Computed values

compound; case; method; remark; average ICOHP of the Br-Au bonds for added Br coordinated to 2 Au [eV]; mean ICOBI per Br–Au bond, added Br with 2 Au neighbours
initially unpassivated gold (100) surface with bromine adsorbed to an areal density of 0.7 atoms/nm²; in-plane supercell area: 1.34 nm2; r2SCAN+rVV10; from a provisional projection; -1.47; 0.25